DFT results

We ran r²SCAN+rVV10 on rescaled rev-vdW-DF2 geometries on one nitrogen atom incorporated on the silicon sublattice of Ti₅Si₃ at 5.1 Å below the Si/Ti-terminated (0001) face (remark: the same calculation in rev-vdW-DF2 missed its lab check on pure metals; the slab may have a lower magnetic state) and found that its substitution energy (N taken from gaseous NH3 minus 3/2 H2, Si returned to solid Si) is 1.97 eV.
When MoO₂Cl₂_ads + AlH₃_ads → AlH₃Cl_ads + MoO₂Cl_ads over Mo(110) is calculated with optB88-vdW//rev-vdW-DF2 (remark: this method puts whole depositions too far uphill; a bond is so stretched that an adsorbate may be little more than its pieces), the reaction energy (each species adsorbed separately) is 0.10 eV.
We ran ωB97M-V without VV10//ωB97X-D3(BJ) on gaseous SnHEt3 (name: triethylhydridotin) (remark: not checked against measurements) and found that its mean static electronic polarizability is 17.4 Å³.
When a N dopant on an O site adjacent to the O vacancy (N_O–V_O) in rock-salt MgO (charge -1, atom: N with 6 Mg at 2.05 to 2.06 Å, part of the defect) is calculated with DFT (r2SCAN) (remark: leaves out electrons in basins with no nucleus), the Bader charge of N (ground state) is -2.33 e.